First-principles data

Calculations on Pt_Ag (next to 3 Ga and 6 Sc) in ScAgGa (space group P31m) (1/9 substitution) with r2SCAN+SOC yield a density of states within about 0.4 eV of the Fermi energy of 0.399 states/eV per atom.